[optB88-vdW] Cd3PbTe4 in Pm-3m, on the lattice of Hg3PbTe4: density of states within about 0.2 eV of the Fermi level = 0.303 states/eV per atom
[PBE+U] orthorhombic VBiO₃ in Pnma, No. 62: magnetic moment = 0.4 μB/atom
[SevenNet-l3i5 (machine-learned potential)] Pb4N2HBr in R-3m (remark: without LO-TO splitting): highest zone-center phonon = 438 cm-1
[LDA (VWN)] monoclinic Nb₃Co₂Rh in Cm, No. 8: calculated band gap = 0.0 eV
[r²SCAN+D3(BJ)] trigonal Cu₃NO₄ in P3̄m1, No. 164 (remark: doubtful): formation energy = -0.1 eV/atom
[r²SCAN+D3(BJ)] trigonal selenium in P3₁21, No. 152, +3% shear strain between [11-20] and [0001] (remark: doubtful: it relaxed to a cell whose proportions differ from the given one's by over 8%): hole mass (harmonic mean over directions) = 0.338 m_e, median energy of the optical transitions = 3.390 eV, energy relative to the unstrained cell = 1.675 meV/atom, shear stress = 0.656 GPa [measured: unstrained Se (trigonal, P3121): hole mass = 1.4 m_e (density-of-states)]
[HSE06 hybrid DFT] triclinic Pb₄Cu₄TeSSe₄ in P1̄, No. 2, +1.2% biaxial strain in the (100) plane: calculated band gap = 0.5 eV
[GGA-PBEsol] monoclinic CuO in C2/c (remark: doubtful: it relaxed to a cell whose proportions differ from the given one's by over 8%): formation energy = -0.6 eV/atom [measured: formation enthalpy = -157.3 kJ/mol (monoclinic)]